First-principles data

- NaBrF2 (#166), 15 GPa: PBEsol effective mass of electrons 0.71 m_0
- CaMg5As4 (#164): PBEsol effective mass of electrons 0.35 m_0
- krypton (#225), 4 GPa: mBEEF effective mass of electrons 0.41 m_0 [experiment: Kr (solid, Fm-3m) at ambient pressure: electron mass 0.5 m_e (from Wannier series of methyl iodide impurity, impurity absorption spectra)]
- C16H14IN3S2 (#1), 4.5 GPa: r²SCAN+D3(BJ) effective mass of electrons 2.37 m_0